Simulation summary

Q: What does rev-vdW-DF2 give for Al(N(CH3)2)3 adsorbed on Al-terminated θ-CuAl2(001) precovered with 1.1 iPr-amd per nm² (1.83 nm² cell, iPr-amd: N,N'-diisopropylacetamidinate) (remark: the surface itself rearranges)?
A: The work function change on adsorption is -0.14 eV and the highest harmonic wavenumber of the adsorbate is 3013 cm-1.

Task: estimate the rev-vdW-DF2 result for MoCl4 on C2H5-precovered Mo(110) (3.6 C2H5/nm²) (lateral cell area: 1.12 nm²) (remark: it may split as it lands).
Answer: work function change on adsorption 0.50 eV

Q: What does rev-vdW-DF2 give for AlH(CH3)2 on Al/Co-terminated CoAl(110) at an initial Al adatom coverage of 14.3 × 10¹⁴ cm⁻² (lateral cell area: 0.91 nm²) (remark: it may split as it lands)?
A: The work function change on adsorption is -0.22 eV and the highest harmonic wavenumber of the adsorbate is 3008 cm-1.

Q: What does rev-vdW-DF2 give for Al(CH3)3 adsorbed on Al-terminated γ-TiAl(110) precovered with 19.0 Ti per nm² (1.37 nm² cell) (remark: the surface itself rearranges; the layer rearranges into a lower form than its reference)?
A: The work function change on adsorption is -0.27 eV and the highest harmonic wavenumber of the adsorbate is 3014 cm-1.

Q: What does rev-vdW-DF2 give for C2H2 on Al/Rh-terminated RhAl(110) at an initial Al adatom coverage of 15.8 × 10¹⁴ cm⁻² (lateral cell area: 1.01 nm²) (remark: the surface itself rearranges)?
A: The work function change on adsorption is -0.26 eV and the highest harmonic wavenumber of the adsorbate is 3020 cm-1.

Q: What does r²SCAN+rVV10 give for CCTBA/clean Al(111) (not dissociated, surface concentration 0.91E14 cm-2) (remark: at best metastable, as a reacted form is lower in r2SCAN+rVV10)?
A: The work function change on adsorption is 0.15 eV.

Q: What does rev-vdW-DF2 give for CCHCHCC adsorbed on Al/Ir-terminated IrAl(110) precovered with 15.6 Al per nm² (1.02 nm² cell) (remark: the surface itself rearranges)?
A: The work function change on adsorption is -0.31 eV and the highest harmonic wavenumber of the adsorbate is 3041 cm-1.

Q: What does rev-vdW-DF2 give for CH3NCH2 adsorbed on Al-terminated Al3Ti(110) precovered with 11.4 C per nm² (1.4 nm² cell) (remark: the surface itself rearranges; may include a further rebuilding of the surface)?
A: The work function change on adsorption is -0.31 eV and the highest harmonic wavenumber of the adsorbate is 2949 cm-1.